Task: estimate the r2SCAN result for fcc Cu symmetric tilt Σ5 (310)/[001] GB with Au solute (substitutional at a Cu site 2.1 Å from the GB plane, one solute per 0.81 nm²) (remark: this method missed its lab check).
Answer: segregation energy relative to a substitutional site in bulk Cu (negative = favorable segregation) -0.19 eV